First-principles data

crystal, symmetry, case, theory, resistivity at 300 K [μΩ cm], expt.
CuGaLa, "C2/m, monoclinic", -, DFT (PBEsol), 74, -
Pt3W, "P4/mmm, tetragonal", -, DFT (PBEsol), 8, -
Au4LiY, "R3m, rhombohedral", lattice fixed to that of YPdAu4, DFT (PBEsol), 65, -
ScZnGa5, P4/mmm, on the lattice of YZnGa5, DFT (r2SCAN), 28, -
AgAs2BaZn, "I-4m2, tetragonal", lattice fixed to that of BaCuZnAs2, DFT (r2SCAN), 51, -
WZn, "P21/m, monoclinic", -, DFT (r2SCAN), 15, -
WRuIr2, P4/mmm, on the lattice of WRuNi2, DFT (r2SCAN), 6, -
Al2GaY, "P4/mmm, tetragonal", -, DFT (PBEsol), 11, -
Hf2RhZr, "P4/mmm, tetragonal", -, DFT (r2SCAN), 48, -
MgScTa, "I4mm, tetragonal", -, DFT (r2SCAN), 56, -
IrPt2Zn, "Cmmm, orthorhombic", -, DFT (r2SCAN), 9, -
CaYCdAg, F-43m, -, DFT (PBEsol), 21, -
BNi, "I41/amd, tetragonal", -, DFT (PBEsol), 31, BNi (Cmcm): resistivity 50 μΩ cm (298 K)
Sc3Sn2Zr, "P-4m2, tetragonal", -, DFT (PBEsol), 72, -
CaGaLaMg, "F-43m, cubic", -, DFT (PBEsol), 34, -
HfNbIr4Zn2, P4/mmm, -, DFT (r2SCAN), 9, -